r²SCAN gives LaCuAuIn in No. 216 an electrons per atom (filled shells, La 5d) of 2.5, a band centre from the Fermi level (filled shells, La 5d) of -2.48 eV, an electrons per atom (filled shells, La 4f) of 0.2, a band centre from the Fermi level (filled shells, La 4f) of -2.26 eV, an electrons per atom (filled shells, Cu 3d) of 9.7 and a band centre from the Fermi level (filled shells, Cu 3d) of -2.60 eV.
r²SCAN predicts that GdScGeH in I4/mmm has an electrons per atom (filled shells, Ge 4s) of 1.4, a band centre from the Fermi level (filled shells, Ge 4s) of -8.34 eV, an electrons per atom (filled shells, Ge 4p) of 3.2, a band centre from the Fermi level (filled shells, Ge 4p) of -1.95 eV, an electrons per atom (filled shells, H 1s) of 1.1 and a band centre from the Fermi level (filled shells, H 1s) of -4.69 eV.
r²SCAN gives Tb₃FeB₇ in No. 63 an electrons per atom (filled shells, Tb 5d) of 2.1, a band centre from the Fermi level (filled shells, Tb 5d) of -3.31 eV, an electrons per atom (filled shells, Fe 3d) of 6.7, a band centre from the Fermi level (filled shells, Fe 3d) of -2.11 eV, an electrons per atom (filled shells, B 2p) of 2.4 and a band centre from the Fermi level (filled shells, B 2p) of -3.90 eV.
r²SCAN gives MnPdS₄ in No. 74 an electrons per atom (filled shells, Mn 3d) of 5.2, a band centre from the valence band top (filled shells, Mn 3d) of -3.50 eV, an electrons per atom (filled shells, Pd 4d) of 8.5, a band centre from the valence band top (filled shells, Pd 4d) of -4.21 eV, an electrons per atom (filled shells, S 3p) of 4.5 and a band centre from the valence band top (filled shells, S 3p) of -3.12 eV.